Simulation summary

tetragonal Zr₅Ti₄Ir₄(110) slab (space group I4/m, tetragonal), 22.4 Å thick layer by r²SCAN+SOC -> DOS near EF (about ±0.2 eV) 0.880 states/eV per atom